Calculated properties

Task: estimate the DFT-HSE06 result for Ga₃₅CrN₃₆ [Cm, monoclinic].
Answer: calculated energy band gap 1.79 eV

Q: What does r2SCAN+U give for Fe₇Sc(PO₄)₈ [P1, triclinic] (remark: the magnetic order is undecided)?
A: The magnetic moment is 0.10 Bohr magnetons per atom.

Task: estimate the DFT-r2SCAN result for the (010) surface of Ba2Sc2O5 [Pbam] (remark: with the NH3 split).
Answer: energy change upon NH₃ adsorption on a metal or metalloid ion -0.73 eV

Q: What does r2SCAN+rVV10 give for Ca(NH₂)₂ [P2₁/c, monoclinic]?
A: The volume per atom is 9.4 A^3/atom.

Q: What does DFT-r2SCAN give for a Lu₂Ag₂Sn(211) slab [P4/mbm, tetragonal]?
A: The surface energy σ is 1.09 J m-2.

Task: estimate the r2SCAN+rVV10 result for BiScO₄ [Cmmm, orthorhombic].
Answer: shear elastic modulus 79 GPa and elastic modulus (E) 206 GPa

Task: estimate the DFT-r2SCAN result for the Br interstitial (Brᵢ) in pyrochlore Gd₂Ru₂O₇ (remark: with the framework broken).
Answer: binding energy for single-Br insertion -5.59 eV

Task: estimate the DFT-r2SCAN result for Ca7V3N9 [P-1].
Answer: volume per atom 14.4 A^3/atom

Q: What does DFT-r2SCAN give for Sr₂Au₆Ga₃ [R3̄c, rhombohedral]?
A: The volume per atom is 20.7 A^3/atom.

Task: estimate the DFT-r2SCAN result for SrSc₂Pt₃ [P4/mmm, tetragonal].
Answer: ρ 10.65 g cm⁻³, cohesive energy E_c 5.64 eV atom⁻¹ and Fermi-level density of states 0.53 per eV per atom

Q: What does DFT-r2SCAN give for SrPdGa2 [Cmcm]?
A: The ρ is 6.36 g cm⁻³, the energy relative to competing phases is 41 meV atom⁻¹, the cohesive energy E_c is 3.56 eV atom⁻¹ and the Fermi-level density of states is 0.45 per eV per atom.

Task: estimate the DFT-r2SCAN result for a Zr₅TaSi₄(310) slab [P4/m, tetragonal].
Answer: surface energy σ 2.26 J m-2